Calculated properties

compound & symmetry & case & theory & remark & result \\
\hline
Ca2CuGe2 & C2/m, #12 & (010) surface plane, film thickness 8.6 Å & LDA & doubtful: it includes the strain energy of another functional's geometry & surface energy 1.21 J/m² \\
SiBiTe3 & R-3 & sheet, 1 layer & HSE06+D3 & - & cleavage energy 0.20 J/m² \\
NpAl4 & C2/c, #15 & Ni incorporated on the Al sublattice (12-fold site), 1 out of 24 & GGA-PBEsol & not the ground state & lattice constant a 7.457 Å; lattice constant b 13.62 Å; lattice constant c 4.398 Å; mean distance from the doped site to its 12 nearest neighbours 2.945 Å; change in volume per atom -1.125 % \\
Fe4PtPd3 & Cmmm, #65 & neutral Pd-on-Fe antisite defect, 32-atom host supercell & r²SCAN & - & density of states within about 0.4 eV of the Fermi level 0.631 states/eV per atom; spin polarisation near the Fermi level -59.70 %; net spin moment of the cell 53.72 μB; largest spin moment on one atom 3.352 μB \\
YbNi2P2 & I4/mmm & - & r2SCAN+rVV10 & - & volume 13.6 Å³ per atom \\
Hf4AuGeN2 & P-6m2 & (11-20) surface, 4.8 Å film & GGA-PBEsol & - & density of states within about 0.2 eV of the Fermi level 0.675 states/eV per atom \\
Ni3Bi2Se2 & I213 & neutral Ni-on-Se antisite, 28-atom cell & LDA & - & density of states within about 0.4 eV of the Fermi level 0.513 states/eV per atom \\
Nb2MoSi2 & P4/mbm & Cr substituting for Mo, 1 in 6 & HSE & - & density of states within about 0.4 eV of the Fermi level 0.439 states/eV per atom; spin polarisation near the Fermi level 0.49 %; largest spin moment on one atom 3.375 μB \\
Sr4PbSe5 & I4/m, #87 & - & BEEF-vdW & - & calculated band gap 2.26 eV \\
Pd6ZnBi & P4/mmm, #123 & neutral Zn vacancy defect, 32-atom host supercell & r2SCAN+SOC & - & density of states within about 0.4 eV of the Fermi level 0.712 states/eV per atom \\
Sc3Zn9Al2 & C2/m, #12 & Lu incorporated on the Sc sublattice (12-fold site), 1 out of 6 & SOGGA & doubtful: it includes the strain energy of another functional's geometry & substitution energy -0.11 eV \\
ε-GaSe & - & Be incorporated on the Se sublattice (site 1 of 2), 1 out of 16 & BEEF-vdW & doubtful & substitution energy 3.86 eV \\
Ti2PdN & R-3m, #166 & - & MS-PBEl & doubtful: the average over energy may be far from the value at the Fermi level itself, and can even change the other way & density of states within about 0.4 eV of the Fermi level 0.613 states/eV per atom \\
monoclinic FeAsO4 & P21/c, #14 & Ti incorporated on the Fe sublattice, 1 out of 8 & HSEsol & not the ground state & calculated widest gap near the Fermi level 2.621 eV; calculated gap between filled and empty levels 0.190 eV; net spin moment of the cell 34 μB; largest spin moment on one atom 4.084 μB \\
YRh4NiGa2 & P4/mmm & neutral Rh-on-Ni antisite, 32-atom cell & GGA-PBEsol & - & density of states within about 0.4 eV of the Fermi level 0.773 states/eV per atom; spin polarisation near the Fermi level -18.47 %; net spin moment of the cell 4.479 μB; largest spin moment on one atom 0.652 μB \\
Mg2HfO4 & C2/m, #12 & (100) surface plane, film thickness 21.1 Å & HISS+SOC & - & calculated smallest direct gap 6.442 eV \\
LaNi4Zn2 & I4/mmm, #139 & (101) surface plane, film thickness 11.7 Å & HSE03 & - & work function 4.38 eV \\
InAlSe2 & C2/c, #15 & - & r²SCAN & - & lattice constant a 10.37 Å; lattice constant b 8.514 Å; lattice constant c 6.143 Å; density 4.546 g/cm³; mean distance to the nearest neighbour 2.567 Å; β of the conventional cell 126.1 ° \\
RbKCa2Sb2 & P4mm, #99 & Ba incorporated on the Rb sublattice, 1 out of 4 & EV93 & - & largest spin moment on one atom 0.028 μB \\
MgYAuCu & F-43m, #216 & Pd incorporated on the Au sublattice, 1 out of 8 & SevenNet-l3i5 (machine-learned potential) & - & substitution energy -0.06 eV \\
SrAu3 & R-3m & (10-10) surface, 12.1 Å film & r²SCAN & - & surface energy 0.81 J/m² \\
Zr8In2C3N3 & P-3m1 & neutral C vacancy (site 2 of 2), 48-atom cell, from the pure elements & SevenNet-l3i5 (machine-learned potential) & - & formation energy 1.86 eV \\
Sc2Te3 & Immm, #71 & neutral F interstitial, 45-atom simulation cell, Te-rich chemical potentials & GGA-PBEsol & doubtful & formation energy -2.71 eV \\
Ta2MnFe & Fm-3m, #225 & - & r²SCAN & - & lattice constant a 6.109 Å; density 13.77 g/cm³; mean distance to the nearest neighbour 2.645 Å; shortest distance between two atoms 2.645 Å \\